{"formula": "amorphous SiO2 after drying, with 1.4 free OH/nm² and exposed, strained Si centers", "case": "C atom (in C5HF6O2; bonded to 3 F and C; C-F 1.33 to 1.35 Å, C-C 1.52 Å) of reacted hexafluoroacetylacetone (enol) (split into C5HF6O2 (on Si) and H (on O)), coverage 0.69 × 10¹⁴ cm⁻²", "xc": "r2SCAN on r2SCAN+rVV10 geometries", "remark": "one small patch, and a learned potential made the glass; the surface is metastable, as it has a lower form; other products may be lower", "ground-state Bader charge of C [e]": 1.86, "atoms-in-molecules (AIM) charge on C with the core vacancy present and its charge counted [e]": 0.87, "extra electrons in the adsorbate's Bader volumes with the core hole relative to the ground state (overestimate of charge transfer)": 0.07}
{"formula": "Ru(0001)-(2×2) with 0.25 ML of O in hcp sites", "case": "C atom (bonded to H, O and C, and to Ru of the surface) of intact adsorbed benzaldehyde, coverage 0.99 × 10¹⁴ cm⁻²", "xc": "r2SCAN on r2SCAN+rVV10 geometries", "remark": "a bond of the surface opens", "ground-state Bader charge of C [e]": 0.62, "atoms-in-molecules (AIM) charge on C with the core vacancy present and its charge counted [e]": -0.53, "extra electrons in the adsorbate's Bader volumes with the core hole relative to the ground state (overestimate of charge transfer)": 0.88}
{"formula": "hydroxylated monoclinic HfO2(-111), with 2.3 terminal OH and 2.3 bridging OH per nm²", "case": "C atom (in C4H10O3P; bonded to 2 H, C and P) of reacted BuPO3H2 (split into C4H10O3P (on Hf) and H (on O)), coverage 0.76 per nm²", "xc": "r2SCAN on r2SCAN+rVV10 geometries", "remark": "other products may be lower", "ground-state Bader charge of C [e]": -0.65, "atoms-in-molecules (AIM) charge on C with the core vacancy present and its charge counted [e]": -1.37, "extra electrons in the adsorbate's Bader volumes with the core hole relative to the ground state (overestimate of charge transfer)": 0.13}
{"formula": "amorphous Al2O3 bearing 7.2 OH groups per square nanometer", "case": "C atom (bonded to 3 H and Si; one of 3 alike) of intact adsorbed SiMe3(OH), coverage 0.90 × 10¹⁴ cm⁻²", "xc": "r2SCAN on r2SCAN+rVV10 geometries", "remark": "one small patch, and a learned potential made the glass; the surface is metastable, as it has a lower form", "ground-state Bader charge of C [e]": -0.77, "atoms-in-molecules (AIM) charge on C with the core vacancy present and its charge counted [e]": -1.43, "extra electrons in the adsorbate's Bader volumes with the core hole relative to the ground state (overestimate of charge transfer)": 0.07, "initial-state C 1s CLS range over like atoms (max − min) [eV]": 0.27}